Computed values

We ran PBEsol ΔSCF on r²SCAN+rVV10 geometries on an F atom (bonded to 3 Mo of the surface; one of 2 alike) of reacted F2 (split into 2 × F (on Mo)) on adsorbate-free Mo (110) facet (coverage 0.89 per nm²) (remark: its lab check passed, but had no case like this; other products may be lower) and found that its binding energy Eb of the fluorine 1s level with respect to the Fermi energy after calibration to one experimental line is 684.73 eV.
When a 2-atom cobalt nucleus on the surface of monolayer MoSe2 (unreacted with the surface) is calculated with r²SCAN+rVV10 (remark: this method missed its lab check; an atom lies within the surface; rests on an intact structure that is metastable against reacting with the surface; the flat form isn't level), the energy of the heaped or upright form less the flat-lying form is 0.50 eV.
When Ruddlesden-Popper Sr4Ti3O10 with 1 Ti replaced by Hf per 2 formula units (stress-free, space group C2/m) is calculated with r²SCAN+rVV10 (remark: not checked against measurements), the ECoN(Ti) is 6, the maximum Ti displacement from the ideal position is 0.11 Å, the average Hf–ligand bond length is 2.053 Å, the shortest Hf–X bond (X = any bonded atom) is 2.050 Å, the ECoN(Hf) is 6 and the maximum Hf displacement from the ideal position is 0.00 Å.
When substitutional N (N_Si) in the off-centre configuration in TiSi2 (titanium disilicide) [Fddd, no. 70] (with a the shortest axis and c the longest) is calculated with r2SCAN meta-GGA (remark: not checked against measurements), the relative formation energy of N (most stable site = 0) under extreme Ti-rich conditions, at which a native defect forms at no energy cost is 0.54 eV, the relative formation energy of N (most stable site = 0) under extreme Si-rich conditions, at which a native defect forms at no energy cost is 2.53 eV and the relative formation energy of N (most stable site = 0) at chemical potentials midway between the two limits is 1.46 eV.
We ran binary-encounter-Bethe (BEB) theory on Hartree-Fock orbitals with an ωB97M-V threshold on gaseous Nb(NtBu)H3 (name: (tert-butylimido)trihydridoniobium) (remark: not checked against measurements; Hartree-Fock's electronic state may differ from DFT's) and found that its Maxwell-averaged electron ionisation rate coefficient ⟨σv⟩ at Te = 2 eV is 4.2e-16 m³/s, its Maxwell-averaged electron ionisation rate coefficient ⟨σv⟩ at Te = 3 eV is 3.6e-15 m³/s, its Maxwell-averaged electron ionisation rate coefficient ⟨σv⟩ at Te = 5 eV is 2.4e-14 m³/s and its Maxwell-averaged electron ionisation rate coefficient ⟨σv⟩ at Te = 10 eV is 1.3e-13 m³/s.
We ran r²SCAN+rVV10 on the reaction O-H* + Ru(EtCp)2 → O-Ru(EtCp)* + EtCpH (Ru(EtCp)2 = bis(ethylcyclopentadienyl)ruthenium) at a full inhibitor layer of (dimethylamino)trimethylsilane (bound by SiMe3(NMe2) + H* → SiC3H9* + C2H7N; 2.8 per nm²) on amorphous SiO2 with 4.1 OH per nm² (1.45 nm² cell) (remark: not checked against measurements; a higher saddle may lie on the way; an unconfirmed saddle; one patch of a glass that a learned potential made; the slab has a lower form) and found that its ETS − E(separated reactants) is 3.48 eV and its ΔE‡ (from the adsorbed state) is 4.13 eV.
We ran ωB97X-D3(BJ) on an intermediate minimum on the potential energy surface for the gas-phase oxidative addition Co(CO)3 + SiH2Cl2 → CoH(SiHCl2)(CO)3 (doublet, with both the old and the new bonds, off the path) and found that its entropy relative to the separated reactants at 298 K and 1 bar is -163.5 J/(mol K), its total Hirshfeld charge of the reactant 1 fragment is 0.12 e and its sum of atomic spin populations over the first reactant is 1.00.
When an O atom (bonded to 2 Ga and 1 Zn; 3.96 Å from the defect) at interstitial H (charge -1; as a hydroxyl; nearest metals Zn at 2.5 Å, In at 2.5 Å, In at 2.6 Å, Zn at 2.6 Å and In at 3.6 Å) in reduced-density amorphous InGaZnO4 (ρ = 5.24 g cm⁻³) is calculated with r2SCAN meta-GGA (remark: such values missed their lab check; a learned potential made the glass; metals trap two of the electrons, and in HSE06 such forms are almost never as stable as charge +1; includes a lasting rearrangement of the glass), the ¹⁷O quadrupolar coupling constant C_Q is 5.52 MHz and the quadrupolar asymmetry is 0.48.
We ran PW6B95-D3(BJ)//ωB97X-D3(BJ) on the vapor-phase ligand metathesis of Ga(C2H5)3 with SiH2Cl2 giving Ga(C2H5)2Cl and SiH2ClCH2CH3 (remark: not checked against measurements) and found that its H(products) − H(reactants) at 298 K is -74.6 kJ/mol.
When OH adsorbed on Si-terminated MnP-type RhSi(011) (axes b < a < c) is calculated with RPBE//rev-vdW-DF2 (remark: the same calculation in rev-vdW-DF2 missed its lab check), the formation energy with H2O(g) and H2(g) as reference states is -0.95 eV.
When the H3PO4-induced splitting of the Si–N bond in a water-solvated silicon nitride cluster (Si(NH2)3-NH2) (3 further explicit waters, etchant at 1 mol/L, associative path) is calculated with LC-ωPBE-D3(BJ)/SMD//B3LYP-D4 (remark: this method missed its lab check; ωB97M-V's Si-N barriers are far below those from measured etch rates), the maximum Gibbs energy rise from the reactants or any minimum to a later transition state at 25 °C is 40.1 kJ/mol and the log₁₀(k_TST/s⁻¹) per bond (25 °C, [etchant] = 1 M) is 5.8.
When the etch step (*Ge)2SiF2 + F(g) → (*Ge)SiF3 + *Ge• (F• breaking the Si-Ge back bond, from the Si side; once the site has reacted with 1 F2; Ge in place of three of the site's Si neighbours) on F-terminated Si(100)-(2×1), one F per dimer atom (1.18 nm² cell) is calculated with HSE06-D3(BJ)//r²SCAN+rVV10 with a CCSD(T) cluster correction (remark: not checked against measurements; the path was followed in a higher electronic state), the energy of the product relative to the separated reactants is -4.06 eV.